First-principles data

crystal, system, theory, remark, "EB(As 3d) − EB(As 3d, perfect crystal) [eV]"
GaAs (gallium(III) arsenide), "Na-for-Ga substitution (NaGa), charge -2, atom: As with 3 Ga at 2.39 Å and 1 Na at 2.60 Å, 2.6 Å from the defect", PBEsol ΔSCF on r2SCAN geometries, such values missed their lab check; one k-point can split like atoms by about 0.3 eV, -1.13